Simulation summary

At the r2SCAN on r2SCAN+rVV10 geometries level, a t-HfO2 (101) slab in vacuum (P42/nmc, 6 cation layers) (indexed on a 3.6 × 3.6 × 5.2 Å cell, bare, doped with 1 La for Hf and 1 F for O per 45 Å² cell, dopants in the outermost cation layer) (remark: the same calculation in r2SCAN+rVV10 missed its lab check; the doped film is only metastable; the doped film is only metastable with the dopants in the middle) shows an E_seg(La) relative to mid-slab sites (negative if the segregated site is preferred) of -2.215 eV per La.